Within DFT (PBEsol), bct Sn (I4/mmm) is found to have a bulk modulus B of 52 GPa. Experiment gives it a bulk modulus of 56.65 GPa (body-centered tetragonal, high-pressure phase, extrapolated to zero pressure, diamond anvil XRD).

Within PET-OMAD-S (machine-learned potential), MoTiGe2Si2 (C2) is found to have a bulk modulus B of 153 GPa.